crystal; space group; system; theory; remark; result
RbPrSe2; R-3m; -; MS1; -; magnetic moment 0.50 μ_B/atom
IrSi2U; Immm, no. 71; -; MS1; -; "density of states within about 0.4 eV of the Fermi energy 0.965 states/eV per atom; spin polarization near EF 58.19 %; max. atomic spin moment ms 2.070 μB"
Re2S2Se2Te2W; P3m1, no. 156; -; r2SCAN+rVV10; -; formation energy per atom -0.25 eV atom⁻¹
Ba2GaInO5; Cm, no. 8; +1% biaxial strain parallel to (001), zero out-of-plane strain; GGA-PBEsol; -; electron band mass 0.31 m_e
hafnium tungstate (HfW2O8); P-3m1, no. 164; biaxial ε∥ = -1%, (0001) plane; rev-vdW-DF2; -; V/N 16.3 A^3/atom
Fe2Se3; R-3; on the lattice of Fe2S3; PBEsol+DMFT; -; "largest paramagnetic-state d-shell local moment at long times 0.531 μB; largest instantaneous d-shell moment m_inst 1.685 μB; m*/m_band 1.502"
CoFe4NiPd2; I4/mmm, no. 139; -; HSE; doubtful: it includes the strain energy of another functional's geometry; formation energy per atom -0.19 eV atom⁻¹
Cu3MoTe4; P-43m, no. 215; -; MACE-MPA-0 (machine-learned potential); -; formation energy per atom -0.15 eV atom⁻¹
Ag2Au2Sn; C2/c, no. 15; -; GGA-PBEsol; -; density of states within about 0.2 eV of the Fermi energy 0.276 states/eV per atom
Tl2MnSiSe4; I-42m; -; r2SCAN+rVV10; doubtful; mh* (harmonic average over directions) 0.749 m_e
Ti2Cu3; Cmcm; +1.5% shear strain between [001] and [100]; r²SCAN; -; magnetic moment 0.29 μ_B/atom
CrMnAl2; P4/mmm; -; HSE; doubtful; formation energy per atom -0.10 eV atom⁻¹
BaO6RhTa; P312, no. 149; -; LDA; -; max. atomic spin moment ms 0.981 μB
barium ruthenate (BaRuO3); P21/m, no. 11; cell parameters taken from SrRuO3; HSEsol; -; incompressibility 217 GPa
Al5Co2Ni2Pt; P2/m, no. 10; -; r²SCAN; -; density of states within about 0.2 eV of the Fermi energy 0.522 states/eV per atom
N2PbSiV4; P2/m, no. 10; -; r²SCAN; -; θD from elastic constants 311.5 K